Computed values

formula & space group & case & functional & remark & result \\
\hline
Lu2Pd2Si & Immm & - & PET-OMAD-S (machine-learned potential) & - & volume 18.8 A^3/atom \\
V4GaGe & P4/mmm & -2% biaxial strain in the (001) plane & mBEEF & - & calculated E_gap 0.00 eV \\
ZrGeO4 & Cmmm & +1.5% equibiaxial strain in (001) & GAM & - & static k value 41.6 \\
Sn4SSeTe2 & R3m & (11-20)-plane biaxial strain: +3.6%, cell clamped out of plane & optB88-vdW & doubtful: the cells may differ in a second way, such as a distortion that only some of them made, so their differences needn't come from the stated change & strain energy 16.06 meV/atom \\
Na2SiGeH6 & Pm & - & PBEsol & - & CBM effective mass 0.43 m_0 \\
beta-CuAlO2 & - & - & MACE-MPA-0 (machine-learned potential) & - & lowest optical-branch frequency at the BZ center (negative for an imaginary mode) 36.15 cm^-1 \\
K2CdSnS3Se & Cm & - & r2SCAN & doubtful & hole conductivity effective mass (directional harmonic mean) 1.602 m_0 \\
GaAlB2P4 & Amm2 & -3% equibiaxial strain in (001) & PBEsol & - & volume 14.9 A^3/atom \\